Calculated properties

K$_2$Zr$_3$OF$_{12}$ [R-3m]
functional: r2SCAN shifted to the HSE06 gap
ordinary refractive index at 589 nm: 1.58
c-axis refractive index at 589 nm: 1.59

K$_2$AgAs [Cmcm]
functional: r2SCAN+rVV10 shifted to the HSE06 gap
n (E ∥ a, λ = 589 nm): 2.67
n$_b$(589 nm): 3.34
c-axis refractive index at 589 nm: 3.60

Mg$_{30}$MnVO$_{32}$ [P4/mmm]
functional: r2SCAN+U shifted to the HSE06 gap
ordinary refractive index at 589 nm: 1.74
c-axis refractive index at 589 nm: 1.75

PoCl$_3$F [C2/m]
functional: r2SCAN+rVV10 shifted to the HSE06 gap
real part of the refractive index at 589 nm with the electric field 27° off the a axis: 1.96
principal refractive index at 589 nm (axis inclined 53° to c): 2.03
n$_b$(589 nm): 2.33

Cs$_3$PrHo$_2$S$_6$ [C2/m]
functional: r2SCAN+rVV10 shifted to the HSE06 gap
refractive index at 589 nm normal to the ab plane: 2.23
n$_b$(589 nm): 2.31
n (E ∥ a, λ = 589 nm): 2.31

C$_{14}$H$_{10}$CoN$_6$O$_4$ [Cc]
functional: r2SCAN+rVV10 shifted to the HSE06 gap
real part of the refractive index at 589 nm with the electric field 19° off the a axis: 1.65
n$_b$(589 nm): 1.68
principal refractive index at 589 nm (axis inclined 38° to c): 1.78

C$_{10}$H$_{10}$Cu$_2$O$_{12}$ [P2$_1$/c]
functional: r2SCAN+rVV10 shifted to the HSE06 gap
principal refractive index at 589 nm (axis inclined 29° to c): 1.62
real part of the refractive index at 589 nm with the electric field 54° off the a axis: 1.74
n$_b$(589 nm): 1.80

Ca$_3$Er$_2$UN$_6$ [C2/m]
functional: r2SCAN shifted to the HSE06 gap
refractive index at 589 nm normal to the ab plane: 2.59
n$_b$(589 nm): 2.75
n (E ∥ a, λ = 589 nm): 2.75

LaAlWO$_6$ [P312]
functional: r2SCAN shifted to the HSE06 gap
ordinary refractive index at 589 nm: 2.09
c-axis refractive index at 589 nm: 2.08

K2PtAs2 [Cmcm]
functional: r2SCAN+rVV10 shifted to the HSE06 gap
n (E ∥ a, λ = 589 nm): 3.68
n$_b$(589 nm): 3.90
c-axis refractive index at 589 nm: 4.68

MnTe [Pnma]
functional: r2SCAN+rVV10 shifted to the HSE06 gap
n (E ∥ a, λ = 589 nm): 2.88
n$_b$(589 nm): 2.85
c-axis refractive index at 589 nm: 2.78
observed: MnTe (P63/mmc): refractive index 3.24 (in the basal plane, measured between 8 and 14 um, light propagating along c), refractive index 3.26 (at 589 nm)

K$_2$EuMgSb$_2$ [Pmc2$_1$]
functional: r2SCAN+rVV10 shifted to the HSE06 gap
n (E ∥ a, λ = 589 nm): 2.69
n$_b$(589 nm): 2.79
c-axis refractive index at 589 nm: 2.86

C4H4IN3 [Cmce]
functional: r2SCAN+rVV10 shifted to the HSE06 gap
n (E ∥ a, λ = 589 nm): 1.93
n$_b$(589 nm): 2.02
c-axis refractive index at 589 nm: 1.91

ThSe2 [Pnma]
functional: r2SCAN+rVV10 shifted to the HSE06 gap
n (E ∥ a, λ = 589 nm): 3.47
n$_b$(589 nm): 3.55
c-axis refractive index at 589 nm: 3.49

NbOBr3 [P-421m]
functional: r2SCAN+rVV10 shifted to the HSE06 gap
ordinary refractive index at 589 nm: 2.54
c-axis refractive index at 589 nm: 2.26

LuBiO3 [C2/c]
functional: r2SCAN shifted to the HSE06 gap
n$_b$(589 nm): 2.17
principal refractive index at 589 nm (axis inclined 20° to c): 2.22
real part of the refractive index at 589 nm with the electric field 38° off the a axis: 2.23

Cu2InGaTe4 [I-42m]
functional: r2SCAN+rVV10 shifted to the HSE06 gap
ordinary refractive index at 589 nm: 3.66
c-axis refractive index at 589 nm: 4.00

RhSi$_2$O(PO$_4$)$_3$ [P321]
functional: r2SCAN shifted to the HSE06 gap
ordinary refractive index at 589 nm: 1.63
c-axis refractive index at 589 nm: 1.65

Cu$_2$MnSnTe$_4$ [I-42m]
functional: r2SCAN+rVV10 shifted to the HSE06 gap
ordinary refractive index at 589 nm: 3.05
c-axis refractive index at 589 nm: 3.21

Ca$_2$SnBr$_6$ [P-31m]
functional: r2SCAN+rVV10 shifted to the HSE06 gap
ordinary refractive index at 589 nm: 2.07
c-axis refractive index at 589 nm: 2.00

Li6BiP [R-3m]
functional: r2SCAN shifted to the HSE06 gap with spin–orbit coupling
ordinary refractive index at 589 nm: 3.43
c-axis refractive index at 589 nm: 3.44

KRhF$_4$ [P2$_1$/c]
functional: r2SCAN shifted to the HSE06 gap
refractive index at 589 nm nearly normal to the bc plane: 1.69
principal refractive index at 589 nm (axis inclined 3° to c): 1.80
n$_b$(589 nm): 1.84

Zn$_2$HfO$_4$ [C2/m]
functional: r2SCAN shifted to the HSE06 gap
real part of the refractive index at 589 nm with the electric field 36° off the a axis: 1.90
principal refractive index at 589 nm (axis inclined 18° to c): 1.94
n$_b$(589 nm): 1.96

C$_{16}$H$_{14}$N$_2$O [P-1]
functional: r2SCAN+rVV10 shifted to the HSE06 gap
principal refractive index at 589 nm (axis inclined 22° to c): 1.73
refractive index n at 40° from [010] (λ = 589 nm): 1.84
refractive index n at 52° from [010] (λ = 589 nm): 1.96